| Formula | System | Theory | Remark | Result |
|---|---|---|---|---|
| amorphous HfO₂ with 6.7×10¹⁴ OH/cm² | GaCl3 adsorbed on a full inhibitor layer of (dimethylamino)trimethylsilane (bound by SiMe3(NMe2) + H* → SiC3H9* + C2H7N; 2.5 per nm²), 1.19 nm² cell | transition-state theory on ωB97M-V//r2SCAN+rVV10 | not checked against measurements; one patch of a glass that a learned potential made; with estimated vibrations | Arrhenius desorption activation energy of the intact molecule at 250 °C 2.03 eV; 150 °C rate constant for desorption as the intact molecule, as log10(k/s⁻¹) -6.0; 250 °C rate constant for desorption as the intact molecule, as log10(k/s⁻¹) -1.4; 350 °C rate constant for desorption as the intact molecule, as log10(k/s⁻¹) 1.8 |
| 0.50 ML O/W(110) in the (2×1) phase (3-fold hollow sites) | MoCl5 adsorbed on a full inhibitor layer of aniline (bound by aniline → C6H6N* + ½ H2; 3.5 per nm²), less one molecule per cell,, 1.70 nm² cell | transition-state theory on r2SCAN+rVV10 | not checked against measurements; with estimated vibrations | Arrhenius desorption activation energy of the intact molecule at 400 °C 2.34 eV; log10 of the desorption prefactor of the molecularly adsorbed species in s⁻¹ at 400 °C 17.6; 250 °C rate constant for desorption as the intact molecule, as log10(k/s⁻¹) -5.0; 400 °C rate constant for desorption as the intact molecule, as log10(k/s⁻¹) 0.1; 550 °C rate constant for desorption as the intact molecule, as log10(k/s⁻¹) 3.3 |
| amorphous SiO₂ with 4.1×10¹⁴ OH/cm² | Mo(CO)6 adsorbed on a full inhibitor layer of octylphosphonic acid (bound by OctPO3H2 + OH* → PC8H18O3* + H2O; 4.1 per nm²), less one molecule per cell,, 1.45 nm² cell | transition-state theory on ωB97M-V//r2SCAN+rVV10 | not checked against measurements; one patch of a glass that a learned potential made; the reference layer relaxed to a lower form; the slab has a lower form; with estimated vibrations | Arrhenius desorption activation energy of the intact molecule at 250 °C 0.43 eV; 150 °C rate constant for desorption as the intact molecule, as log10(k/s⁻¹) 11.3; 250 °C rate constant for desorption as the intact molecule, as log10(k/s⁻¹) 12.3; 350 °C rate constant for desorption as the intact molecule, as log10(k/s⁻¹) 13.0 |
| bare ruthenium(0001) | tris(acetylacetonato)ruthenium adsorbed on a full inhibitor layer of butanethiol (bound by BuSH → C4H9S* + ½ H2; 5.7 per nm²), less one molecule per cell,, 1.57 nm² cell | transition-state theory on rev-vdW-DF2//r2SCAN+rVV10 | not checked against measurements; with estimated vibrations | Arrhenius desorption activation energy of the intact molecule at 250 °C 0.70 eV; 150 °C rate constant for desorption as the intact molecule, as log10(k/s⁻¹) 11.2; 250 °C rate constant for desorption as the intact molecule, as log10(k/s⁻¹) 12.9 |
| TiN(111) + 1 ML O (next-layer N sites) + 1/3 ML H (on O) | bis(acetylacetonato)dicarbonylruthenium adsorbed, 1.62 nm² cell | transition-state theory on optB88-vdW//r2SCAN+rVV10 | not checked against measurements | Arrhenius desorption activation energy of the intact molecule at 250 °C 1.15 eV; 150 °C rate constant for desorption as the intact molecule, as log10(k/s⁻¹) 7.8; 250 °C rate constant for desorption as the intact molecule, as log10(k/s⁻¹) 10.4; 350 °C rate constant for desorption as the intact molecule, as log10(k/s⁻¹) 12.2 |